InAlTeS2 (Cm) / r2SCAN+D3(BJ) (remark: doubtful: two programs disagree under rVV10) / direction-averaged hole mass mh (harmonic mean): 2.711 mₑ
NaLiSn₂Cl₆ (R3, No. 146) / MS0 / direction-averaged hole mass mh (harmonic mean): 1.950 mₑ
Hg4STe2Se (Cm) / GGA-PBEsol / VRH shear modulus G: 13.13 GPa / E_Hill: 35.91 GPa / highest phonon frequency at q = 0 for the cell used in the calculation: 221.1 cm-1 / energy of mixing ΔE_mix (reference states: Hg₄SSe₃ and Hg₄STe₃, both in space group Cm): 4.803 meV per atom / Voigt-Reuss-Hill Poisson ratio ν_VRH: 0.367 / longitudinal acoustic velocity (polycrystalline average): 2.813 km/s
RbKCd2Cl4Br2 (I4/mmm) / MS2 / volume: 30 Å3/atom